Calculated properties

Within r2SCAN meta-GGA, the (111) surface of Ir3Si7 in Im-3m (ending in half a plane of Si over Ir3Si3) is found to have a surface energy σ of 1.4 J m-2.

Within r²SCAN+U, the (1-10) triclinic VSrF6 surface in P-1, #2 (terminated by F over F and F) is found to have a surface energy σ of 0.2 J m-2.

The (001) surface of Co5Ni2 in C2/m (ending in Co over Ni, Co, Co and Co) was studied in r2SCAN meta-GGA, where its surface energy σ equals 2.7 J m-2.

the (100) monoclinic ZnB2F8 surface in C2/c, #15 (terminated by F over F and BF) was studied in r²SCAN+rVV10, where its surface energy σ equals 0.1 J m-2.

Within r2SCAN meta-GGA, the (101) alpha-BaZrP2O8 surface in C2/m, #12 (terminated by O over O and 2 O) is found to have a surface energy σ of 0.7 J m-2.

the (100) triclinic BaCuO4 surface in P-1, #2 (terminated by O over O and O) was studied in r2SCAN meta-GGA, where its surface energy σ equals 0.4 J m-2.

the (10-11) trigonal Zn2LaBaGe2 surface in P-3m1, #164 (terminated by a half layer of La over Zn) was studied in r2SCAN meta-GGA, where its surface energy σ equals 0.9 J m-2.

Within r2SCAN meta-GGA, the (11-1) monoclinic SnSi2O6 surface in C2/c, #15 (terminated by O over Si) is found to have a surface energy σ of 1.1 J m-2.

Within r2SCAN meta-GGA, the (0001) surface of MgSn(BO3)2 in R-3 (ending in half a plane of Mg over BO3) is found to have a surface energy σ of 1.3 J m-2.

Within r2SCAN meta-GGA, the (01-12) rhombohedral Al2V5C3 surface in R-3m, #166 (terminated by Al over V, V, C and VC) is found to have a surface energy σ of 2.2 J m-2.

the (0001) hexagonal Bi2SrO6 surface in P63/mcm, #193 (terminated by a half layer of Sr over 3 O) was studied in r2SCAN meta-GGA, where its surface energy σ equals 0.7 J m-2.

the (010) triclinic BaBi6O20P4 surface in P-1, #2 (terminated by a half layer of O over a half layer of O, P, a half layer of O and O) was studied in r2SCAN meta-GGA, where its surface energy σ equals 0.8 J m-2.

the (100) tetragonal Ga3Ru surface in P42/mnm, #136 (terminated by a half layer of Ga over RuGa2) was studied in r2SCAN meta-GGA, where its surface energy σ equals 1.6 J m-2.

the (100) tetragonal Ir2CuO6 surface in P42/mnm, #136 (terminated by 3 O over CuIr2) was studied in r2SCAN meta-GGA, where its surface energy σ equals 1.7 J m-2.

The (010) surface of Nd2Te5 in Cmcm (ending in 2 Te over Nd and Te) was studied in r²SCAN+rVV10, where its surface energy σ equals 0.2 J m-2.

Within r2SCAN meta-GGA, the (101) orthorhombic Hg2Sr surface in Imma, #74 (terminated by 2 Hg over Sr) is found to have a surface energy σ of 0.8 J m-2.